Simulation summary

Formula & Symmetry & System & Functional & Computed band gap [eV] \\
\hline
MgLa2MnO6 & R-3 & - & B3LYP & 4.43 \\
Ta$_{2}$NbMo$_{6}$ & C2/m & - & HSE06 & 0.00 \\
LiHfRhGe & F$\bar{4}$3m & - & HSE06 & 2.07 \\
H4CuO2Cl2 & Pmna & at 7.5 GPa & HSE06+D3(BJ) & 3.16 \\
LaAlSiO & P6$_{3}$mc & 7.5 GPa & vdW-DF-C09 & 0.43 \\
Ru$_{3}$Ni$_{3}$Ge$_{2}$Si$_{2}$ & Cm & lattice fixed to that of Co$_{3}$Ni$_{3}$Ge$_{2}$Si$_{2}$ & r²SCAN & 0.00 \\
CsLiCdSe2 & C2 & - & M05-2X & 5.09 \\
Mg$_{2}$SnSiN$_{4}$ & I$\bar{4}$2m & uniaxially strained by +1% along [001], zero transverse strain & LAK & 2.04 \\